MgZnS2 (P-4m2) by HSE06 hybrid DFT => calculated lowest direct bandgap 3.713 eV